Task: estimate the r2SCAN+rVV10 result for a surface S atom (bonded to Ge, and to Al of the adsorbate; 0.1 Å below the adsorbate-free surface's top heavy atom) beside the adsorbed product of the step S-H* + AlMe3 → S-AlMe2* + CH4 on Ge(100)-(2×1), with one SH and one H on each dimer, and every SH on the same side of the row (coverage 0.78 per nm²) (remark: the product may have lower forms).
Answer: r(S-Ge) 2.21 Å and S–Al bond length to the adsorbate 2.28 Å